{"compound": "GaSb", "space_group": "F-43m", "system": "interstitial Cu at the antiphase boundary on (110), charge +1, relative to its lowest site in the bulk", "method": "HSE06 on r²SCAN geometries (VASP)", "remark": "not checked against measurements", "site energy (2.2 Å from the fault's middle, beside 3 Ga and 3 Sb) [eV]": -0.071}
{"compound": "thermal ALD of CoAl on Al/Co-terminated CoAl(110) from Co(iPr-dad)2, then Al(CH3)3", "system": "doses: 10 Pa for 2 s then 100 Pa for 10 s, with 5 s purges, iPr-dad: 1,4-diisopropyl-1,4-diazabutadiene", "method": "a mean-field microkinetic model on optB88-vdW//rev-vdW-DF2 (worse than guessing on published processes)", "remark": "this model missed its lab check; the model has no sink for the precursor's carbon, so any that stays limits growth; no growth of CoAl, with solid C favoured; that may be false, as this functional puts deposition too far uphill", "net Al growth per cycle (100 °C) [atoms/nm²]": 0.00, "net Co growth per cycle (100 °C) [atoms/nm²]": 0.00, "net Al growth per cycle (200 °C) [atoms/nm²]": 0.00, "net Co growth per cycle (200 °C) [atoms/nm²]": 0.00, "net Al growth per cycle (300 °C) [atoms/nm²]": 0.00, "net Co growth per cycle (300 °C) [atoms/nm²]": 0.00}
{"compound": "amorphous SiO2 with 1.4 free OH per nm²", "system": "etch step (*O)3SiF + HF(g) + H2O(g) → (*O)2SiF2 + *OH + H2O(g) (HF breaking the Si-O back bond, with H2O as the proton's relay), at the Si that starts bonded to F at 1.58, O at 1.62, O at 1.64 and O at 1.66 Å, whose 1.66 Å bond breaks, 1.45 nm² cell", "method": "r²SCAN+rVV10", "remark": "not checked against measurements; one patch of a glass that a learned potential made; one site of one small amorphous model; the surface is metastable, as it has a lower form", "reaction energy (from the separated reactants to the separated products, at the best site found) [eV]": -2.01, "reaction energy (from the separated reactants to the adsorbed products, before desorption) [eV]": -2.50}
{"compound": "C2H5OH* on an otherwise adsorbate-free Pd(111) facet", "system": "not dissociated, surface concentration 0.95E14 cm-2", "method": "r²SCAN+rVV10", "deformation energy of the surface [eV]": 0.01, "deformation energy of the adsorbate [eV]": 0.02, "interaction energy of the deformed adsorbate and surface [eV]": -0.87, "nonlocal dispersion term of the adsorption energy [eV]": -0.32}
{"compound": "a free-standing (011) film of 6 cation layers cut from polar orthorhombic (Pca21) HfO2", "system": "polar axis c, bare", "method": "r²SCAN on r²SCAN+rVV10 geometries", "remark": "not checked against measurements; includes the effect of the field from its faces' net charge; it may have no barrier to the lower form; only metastable", "excess energy per surface area (mean of both faces, relative to the crystal) [J/m²]": 1.962, "energy relative to the bulk monoclinic (P21/c) phase [meV per cation]": 819.5}
{"compound": "gas-phase reaction SnMe3(vinyl) → SnHMe3 + C2H2", "method": "r²SCAN-D4//PBE0-D3(BJ)", "remark": "not checked against measurements", "reaction enthalpy at 298 K [kJ/mol]": 167.2}
{"compound": "AsH3/a-InGaZnO4, clean amorphous surface", "system": "not dissociated, surface concentration 0.86E14 cm-2", "method": "r²SCAN+rVV10", "remark": "one small patch, and a learned potential made the glass", "shortest bond from adsorbate As to surface Zn [Å]": 2.49, "largest change in As-H bond length on adsorption [Å]": -0.023}
{"compound": "uncovered (111) face of In2O3 in its bixbyite form", "system": "C atom (in C3H9Si; bonded to 3 H and Si; one of 3 alike) of reacted SiMe3Cl (split into C3H9Si (on O) and Cl (on In)), θ = 0.56 nm⁻²", "method": "r²SCAN+rVV10", "remark": "other products may be lower", "bond length C-H [Å]": 1.09, "bond length C-Si [Å]": 1.86, "height above the adsorbate-free surface's top heavy atom [Å]": 2.6}
{"compound": "C segregated at the Σ3 (111)[1-10] symmetric tilt grain boundary in fcc Ir", "system": "one solute per 0.77 nm² of boundary area", "method": "PBEsol", "remark": "the same calculation in r2SCAN missed its lab check", "segregation energy from an interstitial site in bulk Ir (negative if bound) (most stable site) [eV]": 0.01}
{"compound": "Si(100)-(2×1) with the dangling bond of every dimer atom saturated by one Cl", "system": "C atom (bonded to H and 2 N) of intact adsorbed imidazole, θ = 0.85 nm⁻²", "method": "r²SCAN ΔSCF on r²SCAN+rVV10 geometries", "remark": "not checked against measurements; a bond of the surface opens; less sure, as electrons probably drifted into a level that the hole pulls down", "core-level C 1s binding-energy shift (relative to C bonded to H and 2 N in gaseous imidazole) [eV]": 0.77, "final-state (screening) part of the C 1s shift (relative to C bonded to H and 2 N in gaseous imidazole) [eV]": -2.31}
{"compound": "nickel silicide NiSi2", "system": "(2 2 3) face, fluorite structure, unreconstructed, terrace ending in a whole Si-Ni-Si layer, vicinal to (111), lowest-energy edge termination in PBEsol at midway chemical potentials, whose least coordinated atom is Si with 5 neighbours, stoichiometric", "method": "RPBE on rescaled PBEsol geometries", "remark": "not checked against measurements", "surface energy [J/m2]": 1.0}
{"compound": "amorphous ternary oxide containing indium and gallium in a mole ratio of 1 to 1", "system": "O atom (bonded to 4 In and 1 Ga; 2.96 Å from the defect) at interstitial H (charge -1; as H on metal; nearest metals Ga at 1.6 Å, In at 1.8 Å, Ga at 3.3 Å, In at 3.3 Å and In at 3.5 Å)", "method": "r2SCAN", "remark": "not checked against measurements; a learned potential made the glass; usually not the lowest form at this charge; includes a lasting rearrangement of the glass; without the cell's charged background, about 0.2 eV higher per unit of positive charge; with the core hole its sign may differ", "initial-state O 1s binding-energy shift (relative to its element's mean in the defect-free film) [eV]": -0.42, "initial-state O 1s binding-energy shift (relative to the same atom without the defect) [eV]": -0.10}
{"compound": "thermal ALD cycle MoF6 / purge / H2O / purge for Mo on Mo(110)", "system": "doses: 10 Pa for 2 s then 100 Pa for 10 s, with 5 s purges", "method": "a mean-field microkinetic model on optB88-vdW//rev-vdW-DF2 (worse than guessing on published processes)", "remark": "this model missed its lab check; saturation is unsure, as dense layers rebuild the surface; no growth of Mo, with solid MoO2 favoured; that may be false, as this functional puts deposition too far uphill", "net Mo growth per cycle (100 °C) [atoms/nm²]": 0.00, "net Mo growth per cycle (200 °C) [atoms/nm²]": 0.00, "net Mo growth per cycle (300 °C) [atoms/nm²]": 0.00, "net Mo growth per cycle (400 °C) [atoms/nm²]": 0.00}
{"compound": "the aqueous cleavage of the Ge-Si bond of GeH(SiH3)(OH)-SiH3 (a cluster model of SiGe) by OH⁻", "system": "3 further explicit waters, etchant at 1 mol/L, associative path", "method": "LC-ωPBE-D3(BJ)/SMD//B3LYP-D4", "remark": "this method missed its lab check", "Gibbs energy of the product complex relative to the separated reactants (25 °C) [kJ/mol]": 0.1}
{"compound": "bare Ru(0001)", "system": "F atom (bonded to N; one of 3 alike) of intact adsorbed NF3, coverage 0.99 per nm²", "method": "r²SCAN+rVV10", "remark": "at best metastable, as a reacted form is lower", "bond length F-N [Å]": 1.41, "height above the adsorbate-free surface's top heavy atom [Å]": 2.8}
{"compound": "amorphous mixed oxide of indium, gallium and zinc in the atomic proportions 1:3:2", "system": "10 O atoms (those within 4 Å of the defect) at an O vacancy holding one H (charge -1; as H on metal; the missing O was bonded to 2 Ga and 1 Zn; nearest metals Zn at 1.9 Å, Ga at 2.0 Å, Ga at 2.7 Å, Ga at 3.2 Å and In at 3.4 Å)", "method": "r2SCAN", "remark": "not checked against measurements; a learned potential made the glass; metals trap two of the electrons, and in HSE06 such forms are almost never as stable as charge +1; without the cell's charged background, about 0.2 eV higher per unit of positive charge", "mean initial-state O 1s binding-energy shift (relative to the same atoms without the defect) [eV]": -0.13}
{"compound": "amorphous mixed oxide of indium, gallium and zinc in the atomic proportions 2:1:2", "system": "H atom (neighbours In at 1.84 Å (which has 5 O), In at 2.23 Å (5 O); nearest O at 2.63 and 2.82 Å) at an O vacancy holding one H (charge -1; as H on metal; the missing O was bonded to 2 In and 2 Zn; nearest metals In at 2.2 Å, In at 2.2 Å, Zn at 2.5 Å, Zn at 2.9 Å and Zn at 3.0 Å)", "method": "r2SCAN", "remark": "such values missed their lab check, which had only other elements; a learned potential made the glass; it may ionize in a larger cell; metals trap two of the electrons, and in HSE06 such forms are almost never as stable as charge +1; includes a lasting rearrangement of the glass", "quadrupole coupling C_Q of ²H [MHz]": 0.034, "field-gradient asymmetry η": 0.71}
{"compound": "hydroxylated m-ZrO2(-111) with 4.5 bridging OH/nm²", "system": "reaction O-H* + Ru(EtCp)2 → O-Ru(EtCp)* + EtCpH (Ru(EtCp)2 = bis(ethylcyclopentadienyl)ruthenium) at a full inhibitor layer of butylphosphonic acid (bound by BuPO3H2 + OH* → PC4H10O3* + H2O; 4.5 per nm²), less one molecule per cell,, cell footprint 1.33 nm², gas pressure set to 10 Pa", "method": "transition-state theory on rev-vdW-DF2//r²SCAN+rVV10", "remark": "not checked against measurements; from a constrained structure, not a true saddle; the final products' energy is unknown; the reference layer relaxed to a lower form; with estimated vibrations", "log10 of the net rate per site in s⁻¹, ignoring competing reactions (150 °C)": -57.5, "log10 of the net rate per site in s⁻¹, ignoring competing reactions (250 °C)": -46.9, "log10 of the net rate per site in s⁻¹, ignoring competing reactions (350 °C)": -39.7}
{"compound": "MoO(HCl)NCl3 adsorbed on Mo/N-terminated β-Mo2N(001)", "method": "RPBE//rev-vdW-DF2", "remark": "the same calculation in rev-vdW-DF2 missed its lab check; some starts fell apart, so it may be short-lived", "formation energy (against Mo(s), HCl(g), NH3(g), H2O(g) and H2(g)) [eV]": -2.68}
{"compound": "NH2/NH-terminated amorphous Si3N4 (4.3 NH2/nm², 4.3 NH/nm²)", "system": "reaction RuO4 → RuO4* (in which the surface's Si-N bond parts) at a full inhibitor layer of methanesulfonic acid (bound by MeSO3H + NH2* → CH3SO3* + NH3; 3.4 per nm²), less one molecule per cell,, supercell area of 1.16 nm²", "method": "r²SCAN+rVV10", "remark": "not checked against measurements; a structure isn't fully relaxed; from a constrained structure, not a true saddle; its edge-sharing tetrahedra may be unusually reactive; one patch of a glass that a learned potential made; the slab has a lower form", "transition-state energy (relative to the separated reactants) [eV]": 2.90, "activation barrier (from the adsorbed state) [eV]": 3.61, "shift of the transition-state energy by the inhibitor (inhibited less uninhibited surface, each at its best site) [eV]": 2.50}
{"compound": "Sn_Nb at the 180° (11-20) DW in R3c-LiNbO3", "system": "Y domain wall, defect in charge state -1 at fractional (0.5, 0.5, 0.5) of the non-polar rhombohedral parent cell, 82 Å² of wall area per defect", "method": "HSE06 on r²SCAN+rVV10 geometries", "remark": "not checked against measurements; uncorrected for its images' field, which can attract the wall", "binding energy to the wall (positive if they attract) [eV]": 0.166, "size of its energy difference between the two domains [eV]": 0.005}
{"compound": "zinc-blende GaAs", "space_group": "F-43m", "system": "O on As's site next to a vacancy of Ga, in its lowest form at each charge", "method": "HSE06", "transition level above valence band (0/-1) [eV]": 0.26, "pressure coefficient of the transition level's height above the valence band (0/-1) [meV/GPa]": -8, "pressure coefficient of the transition level's depth below the conduction band (0/-1) [meV/GPa]": 126}
{"compound": "Mg-doped InAs (F-43m, 2.8×10²⁰ cm⁻³, 1.56% of In sites substituted)", "system": "without spin-orbit coupling, r2SCAN+rVV10 cell size and shape kept as before doping, periodically spaced neutral dopants", "method": "r2SCAN", "remark": "the same calculation in HSE06 missed its lab check", "rise of the absorption edge (undoped host with as many holes in rigid bands) [eV]": 0.247, "optical effective mass (undoped host with as many holes in rigid bands) [m_e]": 0.468, "unscreened plasma energy (undoped host with as many holes in rigid bands) [eV]": 0.904}
{"compound": "the aqueous conversion of [Fe(C2H4NO2)2(H2O)2]⁺ (octahedral, sextet, ligand bound by 2 amine N and 2 carboxyl O) to [Fe(C2H4NO2)(C2H5NO2)(OH)(H2O)3]⁺ (octahedral, sextet, ligand bound by 1 amine N and 1 carboxyl O, protonated at amine N)", "system": "balanced by liquid water; ligand, in any protonation state: glycinate", "method": "ωB97M-V/SMD//B3LYP-D4 with 12 explicit outer waters and a learned potential's vibrations", "remark": "not checked against measurements; unsure by about 10 kJ/mol", "standard Gibbs energy change at 25 °C [kJ/mol]": 22.0}